Calculated properties

Calculations on Zr₆C₅O(131) surface (space group C2/m, No. 12) with PET-MAD, on structures that it relaxed and DFT didn't (remark: on (131), with the saddle 0.60 eV below the gas) yield a MLIP activation barrier Ea for H₂O dissociation from the gas phase at MLIP-optimized geometries of 0.00 eV.
Calculations on a (001) slab of hafnium cobalt silicide (HfCo₃Si₂) (space group Pmmn, No. 59) with PET-MAD, on structures that it relaxed and DFT didn't (remark: on (001), with the saddle 0.83 eV below the gas) yield a MLIP activation barrier Ea for H₂O dissociation from the gas phase at MLIP-optimized geometries of 0.00 eV.
Calculations on the (012) surface of Mn3CoB4 (space group Pm) with PET-MAD, on structures that it relaxed and DFT didn't (remark: on the MnB side of (012), with the saddle 0.06 eV below the gas) yield a MLIP activation barrier Ea for H₂O dissociation from the gas phase at MLIP-optimized geometries of 0.00 eV.
With PET-MAD, on structures that it relaxed and DFT didn't, we obtain for a (100) slab of titanium molybdenum nitride (Ti₇MoN₈) (space group Fm3̄m, No. 225) (remark: on the TiN side of (100), with the saddle 0.10 eV below the gas) a MLIP activation barrier Ea for H₂O dissociation from the gas phase at MLIP-optimized geometries of 0.00 eV.
With PET-MAD, on structures that it relaxed and DFT didn't, we obtain for a (0001) slab of Hf-Co-Ga compound Hf₃Co₈Ga (space group R3m, No. 160) (remark: on the Co side of (0001), next to Co) a MLIP activation barrier Ea for H₂O dissociation from the gas phase at MLIP-optimized geometries of 0.18 eV, a H₂O dissociation barrier from the adsorbed state, with energies and relaxed structures from a machine-learned interatomic potential of 0.55 eV and an energy of the H₂O dissociation transition state, optimised and evaluated with a machine-learned interatomic potential of 0.18 eV.
With PET-MAD, on structures that it relaxed and DFT didn't, we obtain for a (101̄7) slab of hafnium tantalum carbide (Hf₂Ta₂C₃) (space group R3̄m, No. 166) (remark: on (10−17), with the saddle 0.66 eV below the gas) a MLIP activation barrier Ea for H₂O dissociation from the gas phase at MLIP-optimized geometries of 0.00 eV.
Calculations on a (210) slab of iron nickel silicide (FeNiSi) (space group Pnma, No. 62) with PET-MAD, on structures that it relaxed and DFT didn't (remark: on (210), O next to Fe, H to Fe and Ni) yield a MLIP activation barrier Ea for H₂O dissociation from the gas phase at MLIP-optimized geometries of 0.40 eV, a H₂O dissociation barrier from the adsorbed state, with energies and relaxed structures from a machine-learned interatomic potential of 0.98 eV and an energy of the H₂O dissociation transition state, optimised and evaluated with a machine-learned interatomic potential of 0.40 eV.
Calculations on a (010) slab of sylvanite (AgAuTe₄) with PET-MAD, on structures that it relaxed and DFT didn't (remark: on (010), next to Te) yield a MLIP activation barrier Ea for H₂O dissociation from the gas phase at MLIP-optimized geometries of 1.43 eV, a H₂O dissociation barrier from the adsorbed state, with energies and relaxed structures from a machine-learned interatomic potential of 1.72 eV, an energy of the H₂O dissociation transition state, optimised and evaluated with a machine-learned interatomic potential of 1.43 eV and an E_ads(dissociated H₂O, adjacent fragments, MLIP//MLIP) of 1.41 eV.
Calculations on the (01-15) surface of Fe2Co2Al (space group R-3m) with PET-MAD, on structures that it relaxed and DFT didn't (remark: on (01−15), with the saddle 0.27 eV below the gas) yield a MLIP activation barrier Ea for H₂O dissociation from the gas phase at MLIP-optimized geometries of 0.00 eV.
With PET-MAD, on structures that it relaxed and DFT didn't, we obtain for a (0001) slab of magnesium boride (Mg₂B) (space group P3̄m1, No. 164) (remark: on the second side of (0001), with the saddle 0.35 eV below the gas) a MLIP activation barrier Ea for H₂O dissociation from the gas phase at MLIP-optimized geometries of 0.00 eV.
Calculations on the (100) surface of Ti3TlN (space group Pm-3m) with PET-MAD, on structures that it relaxed and DFT didn't (remark: on the Ti2N side of (100), with the saddle 0.41 eV below the gas) yield a MLIP activation barrier Ea for H₂O dissociation from the gas phase at MLIP-optimized geometries of 0.00 eV.